Computed values

N on O's site next to S on O's site in wurtzite ZnO (P63mc) (charge +2, spin 1/2, about C1 symmetry, nucleus: Zn with 3 O at 1.91 to 1.95 Å and 1 S at 2.38 Å, 3.3 Å from the atom with the most spin) was studied in HSE06 (remark: the isotropic part lacks core polarization), where its ⁶⁷Zn Fermi contact parameter a equals -5.58 MHz and its ⁶⁷Zn anisotropic hyperfine constant b (A∥ = a + 2b) equals 2.61 MHz.